LuP3O9 (space group Cc) by HSE06 hybrid DFT → calculated band gap 7.64 eV